First-principles data

| crystal | case | theory | remark | result |
|---|---|---|---|---|
| bare NiAl(110) surface | Cl atom (bonded to W) of intact adsorbed WOCl4, coverage = 1.08/nm2 | PBEsol ΔSCF on r2SCAN+rVV10 geometries | its lab check passed, but had no case like this; partly dissociated, with a bond stretched by over 18%; a charge-transfer final state, so the main line may lie higher | Cl 2p3/2 binding energy (referenced to the Fermi level, calibrated to one measured line) 197.95 eV |
| B1-phase ZnO with Hf occupying 4.17% of the cation sites and 4.17% of the cation sites vacant for charge compensation | no applied stress, one SQS realization with cell contents Zn₄₄Hf₂O₄₈ | LDA | not checked against measurements | lattice constant a 4.221 Å |
| 4H-carborundum | interstitial Ag, 4H polytype, charge 0, spin 1/2, about Cs symmetry, nucleus: C with 4 Si at 1.87 to 1.96 Å and 1 Ag at 2.30 Å, 1.96 Å from the atom with the most spin, mean of 2 alike | HSE06 | this charge is never the stable one | ¹³C Fermi contact term a 26.5 MHz; b(¹³C) (where A∥ = a + 2b) 3.59 MHz; atomic spin population (Voronoi partitioning) 0.039 electrons; s contribution to the site's PAW-sphere spin magnetisation 0.004 electrons; l = 1 component of the spin population in the atom's PAW sphere 0.015 electrons |
| gallium mononitride (GaN) | vacancy-Fe pair (V_Ga–Fe_Ga), total magnetization (μB): 3 for q = +1, 2 for q = 0 | r2SCAN | the spin is unsure; may be a broken-symmetry spin state; such energies were too low in their lab check | vertical luminescence energy for conduction-band electron capture, initial defect charge +1 1.89 eV; vertical photoionisation energy for hole release from charge state +1 0.48 eV |